Simulation summary

CuAl2 (space group I4/mcm), randomly placed Rh atoms on Cu sites, 2.9 per 100 lattice sites, or 9% of the Cu sites
functional: r2SCAN on PBEsol geometries
N(EF): 0.33 states/(eV atom)

amorphous oxide with a metal composition of In:Ga:Zn = 1:4:1, Ga atom (with a share of the trapped electrons; neighbours O at 1.86, 1.92 and 1.99 Å; nearest metal Ga at 2.47 Å; 1.73 Å from the defect) at an O vacancy (charge 0; the missing O was bonded to 3 Ga; nearest metals Ga at 1.5 Å, Ga at 1.7 Å, Ga at 2.5 Å, Ga at 3.3 Å and Ga at 3.5 Å)
functional: DFT-r2SCAN
remark: a learned potential made the glass
change in s-orbital occupation in the atomic sphere relative to the same atom in the defect-free structure: 0.10

Mo(110), with half a layer of O in threefold hollows (2×1), N atom (in C9H24N3Zr; bonded to 2 C and Zr, and to 2 Mo of the surface) of reacted Zr(NEtMe)4 (split into C9H24N3Zr (on Mo and O) and C3H8N (on Mo)), coverage 0.55 per nm²
functional: PBEsol ΔSCF on r2SCAN+rVV10 geometries
remark: not checked against measurements; other products may be lower
core-level N 1s binding-energy shift (relative to N bonded to 2 C and Zr in gaseous Zr(NEtMe)4, after adding the adsorbate-free surface's work function): 1.06 eV

bare rutile SnO2(110), ordered monolayer of the thiol C6H6S (R-SH → RS* + H*, R = phenyl, H* on a surface anion), 3.11 molecules per nm², 2 per cell
functional: optB88-vdW on rev-vdW-DF2 geometries
remark: this kind of calculation missed its lab check; sensitive to the slab's thickness; such changes were mostly too negative
work function shift ΔΦ on coating (vacuum-level step, excluding band bending): -1.33 eV

aqueous Si-O bond scission in Si(NH2)(OH)2-OSiH3, a silicon oxynitride cluster, by HF in the presence of HCl, 3 further explicit waters, etchant at 1 mol/L, its parts already together, associative path
functional: ωB97M-V/C-PCM//B3LYP-D4
remark: this method missed its lab check; the change with temperature is unreliable; probably overstates the barrier, as another protonated group would leave first
base-10 logarithm of the per-bond Eyring rate in s⁻¹ at 80 °C and a pre-associated etchant concentration of 1 mol L⁻¹: 8.4

a single Al adatom at a B step (with a triangular microfacet), with Co in every second site of its edge, of Al(111)
functional: DFT-PBEsol
remark: the same calculation in r2SCAN+rVV10 missed its lab check on barriers; the adatom is metastable, as it's lower once it enters or rearranges the surface; the clean slab's structure differs between functionals; the added element's arrangement is assumed
descent saddle-point energy for the hop mechanism, relative to the upper-edge adsorption site: 0.029 eV
energy barrier for an adatom at the upper step edge to descend by exchange with a step-edge atom: 0.049 eV

F-terminated Ge(111) (one F per surface Ge atom), etch step (*Ge)GeF3 + H2O(g) → *GeH + GeF3(OH)(g) (H2O breaking the last Ge-Ge back bond; once the site has reacted with 2 F2), 1.25 nm² cell
functional: rev-vdW-DF2//r2SCAN+rVV10
remark: r2SCAN+rVV10 missed its lab check on barriers; a higher saddle may lie on the way; an adsorbed atom starts beneath the surface; may include the relief of strain in an etched pit; other bonds change too
backward activation energy Ea,b (adsorbed products as reference): 0.60 eV

adsorbate-free GaN(10-10), ordered monolayer of the carboxylic acid C13H26O2 (R-COOH → RCOO* + H*, R = dodecyl, H* on a surface anion), 3.04 molecules per nm², 1 per cell
functional: optB88-vdW on rev-vdW-DF2 geometries
remark: this kind of calculation missed its lab check; such changes were mostly too negative
work function shift ΔΦ on coating (vacuum-level step, excluding band bending): -1.26 eV

adsorbate-free Ta(110), reaction Ni(CO)4 → Ni(CO)3* + CO* (dissociative adsorption), 1.23 nm² cell
functional: r2SCAN+rVV10
remark: not checked against measurements
E_ads before reaction (negative = bound): -7.54 eV
reaction energy ΔE, separated reactants → product: -7.07 eV
E_rxn at the most stable site found (product vs. separated reactants): -8.54 eV

reaction Ru(PhEt)(chd)(g) + 7 N2H4(g) → Ru(s) + 14 HCN(g) + 16 H2(g), PhEt: ethylbenzene, chd: 1,3-cyclohexadiene
functional: r2SCAN+rVV10//rev-vdW-DF2
remark: this method missed its lab check, putting depositions too far uphill
electronic reaction energy ΔEr: 19.18 eV
ΔrG at 200 °C, pi = 1 bar for every gas: -0.18 eV
ΔrG at 300 °C, pi = 1 bar for every gas: -3.29 eV
ΔrG at 400 °C, pi = 1 bar for every gas: -6.45 eV

polar Pca2₁ phase of HfO2 with 12.5 cat.% La and compensating vacancies on 3.12% of O sites, clamped to the polar phase's (111) plane at 0% biaxial strain, in its own lowest orientation, one quasi-random Hf28La4O62 cell
functional: DFT-r2SCAN
remark: not checked against measurements
short lattice constant of the pseudocubic cell: 5.119 Å
pseudocubic lattice parameter bpc, with apc ≤ bpc ≤ cpc: 5.157 Å
pseudocubic long-axis length: 5.277 Å

tetragonal SrTiO3 (space group I4/mcm), Hg on Ti's site, net spin 0 μB at charge 0 and 1 μB at charge -1, in a metastable form at charge 0
functional: DD-r2SCAN
remark: one charge is never the lowest (negative U); depends on the cell's size; may include a distortion of the host itself; such values missed their lab check
energy released on relaxing charge state 0 from the equilibrium geometry of charge state -1 to its own: 1.03 eV
SHR in charge state 0, from the geometry of charge state -1: 24
1D effective phonon energy ħΩ, charge 0, 0/-1 CCD: 34 meV
energy released on relaxing charge state -1 from the equilibrium geometry of charge state 0 to its own: 1.24 eV
SHR in charge state -1, from the geometry of charge state 0: 29
1D effective phonon energy ħΩ, charge -1, 0/-1 CCD: 36 meV

amorphous In2O3, O atom (bonded to 3 In; to 4 In without the defect; 2.52 Å from the defect) at an O vacancy (charge +2; the missing O was bonded to 3 In; nearest metals In at 2.1 Å, In at 2.2 Å, In at 2.5 Å, In at 3.4 Å and In at 3.8 Å)
functional: DFT-r2SCAN
remark: not checked against measurements; a learned potential made the glass; without the cell's charged background, about 0.2 eV higher per unit of positive charge; with the core hole its sign may differ
initial-state O 1s core-level binding energy shift relative to the O average in the defect-free film: -0.65 eV
initial-state ΔBE(O 1s) vs. the same atom without the defect: -0.02 eV

amorphous oxide of Ga and Zn in the atomic ratio 1:2, O atom (neighbours Zn at 1.82 Å (which has 3 O), Zn at 1.93 Å (4 O), Zn at 1.95 Å (5 O); 3.61 Å from the defect) at an O vacancy (charge +2; the missing O was bonded to 2 Ga and 2 Zn; nearest metals Zn at 2.1 Å, Ga at 2.5 Å, Ga at 2.6 Å, Ga at 2.6 Å and Zn at 2.7 Å)
functional: LAK on r2SCAN geometries
remark: such values missed their lab check; a learned potential made the glass; the sign means little, as η is near 1
nuclear quadrupole coupling constant C_Q of ¹⁷O: -3.82 MHz
quadrupolar asymmetry parameter ηQ: 0.95

magnesium monoxide, complex formed by Mg-site Sc and Mg-site Ga, charge -1, spin 1/2, about C2v symmetry, nucleus: Ga with 6 O at 2.19 to 2.44 Å, part of the defect, 2.71 Å from the atom with the most spin
functional: DD-PBE0 on HSE06 geometries
remark: the isotropic part lacks core polarization
isotropic hf interaction constant a of ⁶⁹Ga: -611 MHz
b(⁶⁹Ga) (axial hf term, A∥ = a + 2b): -8.76 MHz

ferroelectric lithium metatantalate (space group No. 161), Ta-site Co
functional: DFT-r2SCAN
remark: this charge state isn't settled
shortest Co–O bond length, q = +6: 1.62 Å
Δr(Co) from the lattice site, q = +6: 0.51 Å
shortest Co–O bond length, q = +3: 1.71 Å
Δr(Co) from the lattice site, q = +3: 0.61 Å

hexagonal germanium oxide, Cu interstitial defect, in the lowest form on its migration path
functional: DFT-HSE06
remark: a rival form or path lies close; the supercell may bias an open shell's anisotropy; not checked against measurements
lowest eigenvalue of the elastic dipole tensor in charge state +2, with the Fermi level at the VBM (positive for lattice expansion): -1.4 eV
intermediate principal value of the force dipole tensor (elastic dipole, positive for dilation of the crystal) in the +2 charge state, EF at the valence band top: -0.6 eV
highest elastic dipole principal value for the defect with charge +2, Fermi level at the top of the valence band (expansion positive): 3.9 eV

HfO2 in the polar orthorhombic Pca2_1 structure with Al replacing 3.12% and Sc replacing 3.12% of the cations, charge-balanced by vacancies on 1.56% of the O sites, stress-free, one quasi-random Hf30AlScO63 cell
functional: DFT (LDA)
remark: not checked against measurements
average high-frequency dielectric constant ε∞: 5.09

clean InP(110) surface after uptake of 2.7 I atoms/nm², 1.47 nm² cell
functional: r2SCAN+rVV10
remark: a rebuilt layer, which a real surface needn't reach; from a provisional projection
average I–In ICOHP of added I bonded to 2 In: -3.32 eV
⟨ICOBI⟩(I–In), added I, CN_In = 2: 0.61

rutile titanium(IV) oxide (space group No. 136), Ti-site Os, charge +1, spin 3/2, about D2h symmetry, nucleus: O with 1 Os at 1.94 Å and 2 Ti at 2.00 to 2.01 Å, 1.94 Å from the atom with the most spin, mean of 4 alike
functional: DFT-HSE06
spin-up minus spin-down p occupation in the atom's PAW sphere: 0.098 electrons

splitting in aqueous solution, by the F⁻ anion with the NH4⁺ cation, of the Si–N bond in the SiH(OH)2-NHSiH3 cluster used to model silicon nitride, 3 further explicit waters, etchant at 1 mol/L, its parts already together, associative path
functional: DLPNO-CCSD(T)/CBS//B3LYP-D4 plus ωB97M-V/SMD solvation
remark: this method missed its lab check
ΔG of the reactant complex vs. separated reactants (25 °C): 21.8 kJ/mol
G(TS1) − G(separated reactants) for Si–F formation at 25 °C: 40.7 kJ/mol
Gibbs free energy of the first intermediate (adduct) relative to the separated reactants at 25 °C: 31.2 kJ/mol
Gibbs free energy change from the isolated reactants to the second transition state (hydrogen transfer) at 25 °C: 63.2 kJ/mol
Gibbs free energy of the second intermediate (adduct) relative to the separated reactants at 25 °C: 13.4 kJ/mol
free energy of the third transition state (Si-N bond breaking with hydrogen transfer) with respect to the isolated reactants at 25 °C: 21.4 kJ/mol

the gas-phase ligand exchange ZrCl4 + Al(N(CH3)2)3 → Zr(N(CH3)2)Cl3 + Al(N(CH3)2)2Cl
functional: ωB97X-D3(BJ)
ΔS of reaction at 1 bar and 298 K: 35.7 J/(mol K)
ΣZPE(products) − ΣZPE(reactants): 0.2 kJ/mol

Pd adatom on MnP-structured PdSi(100) with Si termination, ideal cut
functional: DFT-r2SCAN
remark: not checked against measurements; its lowest form is Pd on Si's site plus Si adatom; a lower form of the defect may exist; may not be converged with the cell's size; another, rearranged cut of this plane is lower; this ideal face wouldn't be stable in equilibrium
300 °C effective formation energy referred to the bulk crystal at stoichiometry: 0.35 eV

H-terminated diamond(111) (one H per surface C atom), band of the antisymmetric C-H stretch of CH3 bonded to N (the higher in wavenumber of 2 such; 3 modes per cell) at the reacting site after the step C-H* + Hf(NMe2)4 → C-Hf(NMe2)3* + HNMe2, 0.9 nm² cell
functional: rev-vdW-DF2
remark: not checked against measurements; the product may have lower forms
IR intensity per cell with the field normal to the surface: 7.8 km/mol

Mo/o-Hf0.5Zr0.5O2/Mo stack in short circuit ((001)-oriented Pca2_1 film, (110)-oriented metal), 8 cation planes thick, ordered alloy, bcc Mo strained to fit the film, abrupt single-domain model, polarization counted from cubic fluorite, with Sc in place of all the outermost cations and 1/2 O removed for each outermost cation at its top interface, polarized toward the top interface
functional: PBEsol on r2SCAN+rVV10 geometries
remark: not checked against measurements; the film became distorted at an interface
ΔΦBn (top interface, vs. stoichiometric interface): -0.61 eV

β-Si3N4(0001) with 6.0 NH2 and 6.0 NH per nm², reaction N-SiH(NMe2)2* + NH2 → N-SiH(NMe2)(NMeCH2)* + NH3 (hydrogen abstraction by a radical; following N-H* + SiH(NMe2)3 → N-SiH(NMe2)2* + HNMe2; the grafted Si is bonded to one NH of the surface), 1.50 nm² cell
functional: transition-state theory on HSE06-D3(BJ)//r2SCAN+rVV10 with a CCSD(T) cluster correction
remark: not checked against measurements; a lower path may exist
log10 reaction rate (s⁻¹ per free site, from the gas, 1 Torr, 100 °C): 0.5
log10 reaction rate (s⁻¹ per free site, from the gas, 1 Torr, 200 °C): 1.1
log10 reaction rate (s⁻¹ per free site, from the gas, 1 Torr, 300 °C): 1.5
log10 reaction rate (s⁻¹ per free site, from the gas, 1 Torr, 400 °C): 1.8

Si(100)-(2×1):H with one H bonded to each Si of every dimer, band of the C-C stretch of CH bonded to two C and Hf (mixed with the bend of CH bonded to two C and Hf; the 2nd highest in wavenumber of 3 such; 5 modes per cell) at the reacting site after the step Si-H* + Hf(MeCp)2Me(OMe) → Si-Hf(MeCp)2(OMe)* + CH4, 1.2 nm² cell
functional: rev-vdW-DF2
remark: the product may have lower forms
average length of the bonds undergoing the stretching vibration: 1.421 Å

amorphous In-Ga oxide (In:Ga = 1:1), In atom (bonded to 6 O; 3.44 Å from the defect) at an O vacancy holding one H (charge +1; as H on metal; the missing O was bonded to 2 In and 2 Ga; nearest metals Ga at 1.6 Å, In at 2.2 Å, In at 2.3 Å, Ga at 2.6 Å and Ga at 3.6 Å)
functional: LAK on r2SCAN geometries
remark: such values missed their lab check, which had only other elements; a learned potential made the glass; the sign means little, as η is near 1
¹¹⁵In quadrupolar coupling constant C_Q: 233 MHz

hafnium(IV) carbide (space group No. 225), Fe diffusion by exchange with a vacancy, on Hf's site, paired with a vacancy of Hf
functional: DFT-r2SCAN
q_Bader(Fe) at the transition state: 0.75 e
μ(Fe) at the transition state: 2.34 Bohr magnetons
transition-state relaxation volume: 1.8 Å³
closest Fe-C contact in the saddle-point configuration: 1.87 Å

the aqueous cleavage of the Ge-H bond of Ge(SiH3)3-H (a cluster model of SiGe) by water (helped by NH3), 3 further explicit waters, etchant at 1 mol/L, direct path with no adduct
functional: r2SCAN-D4/SMD//B3LYP-D4
remark: this method missed its lab check
ΔG of the reactant complex vs. separated reactants (25 °C): 26.3 kJ/mol
ΔGTS relative to the free reactants at 25 °C (Ge–O formed, Ge–H broken, H transferred): 126.3 kJ/mol
ΔGPC relative to isolated reactants (T = 25 °C): 29.8 kJ/mol

rutile TiO2 with 1 La for Ti and 1 V for Ti in 16 formula units, lowest arrangement found, stress-free, space group P1
functional: HSE06 on r2SCAN+rVV10 geometries
remark: not checked against measurements; the rutile cell is partly reconstructed; the rutile cell can't hold a distortion that may lower it
calculated energy band gap: 3.24 eV

monoclinic zirconium oxide, complex formed by an O-site vacancy and Zr-site Ga, charge 0, spin 1/2, on the O site with 3 Zr at a mean 2.09 Å, about C1 symmetry, nucleus: Zr with 7 O at 2.06 to 2.29 Å, 3.4 Å from the atom with the most spin
functional: DFT-HSE06
remark: this charge is never the stable one
Voronoi spin population of the atom: 0.007 electrons
s-projected spin magnetization within the atom's PAW sphere: 0.002 electrons
d-projected spin magnetization within the atom's PAW sphere: 0.005 electrons